Crystal; System; Theory; Remark; Total electron impact ionisation cross-section at 10 eV [Å²]; Total electron impact ionisation cross-section at 12 eV [Å²]; Total electron impact ionisation cross-section at 15 eV [Å²]; Total electron impact ionisation cross-section at 20 eV [Å²]; Total electron impact ionisation cross-section at 30 eV [Å²]; Total electron impact ionisation cross-section at 50 eV [Å²]
gaseous CHCl; name: chloromethylene; binary-encounter-Bethe (BEB) theory on G0W0 levels//ωB97X-D3(BJ); "not checked against measurements; a ground state's spin is unsure"; 0.0201; 0.293; 0.847; 2.16; 4.02; 5.52